Calculated properties

[HSE06 hybrid DFT] P42/nmc tetragonal HfO2, Mn on 6.25% of cation sites, compensating O vacancies on 3.12% of O sites, fully relaxed, single Hf30Mn2O62 SQS (remark: not checked against measurements; the tetragonal cell is distorted, and is tetragonal only on average): tr(ε∞)/3 = 4.37
[GGA-PBEsol] P42/nmc tetragonal HfO2, Sr on 6.25% of cation sites, compensating O vacancies on 3.12% of O sites, coherent with the (111) plane of the polar phase at -2% biaxial strain, in its own most stable orientation, one SQS supercell (Hf30Sr2O62) (remark: not checked against measurements; the tetragonal cell is distorted, and is tetragonal only on average): tr(ε∞)/3 = 5.01